DFT results

gaseous SiHMe(OEt)2⁺, doublet, cation of: diethoxy(methyl)silane (DEMS) by ωB97X-D3(BJ) => Hirshfeld spin population of the monatomic H ligand on the central Si 0.07, Hirshfeld-partitioned spin population of the methyl fragment 0.60, lowest Hirshfeld spin population on one ethoxo ligand 0.09, highest Hirshfeld spin population on one ethoxo ligand 0.10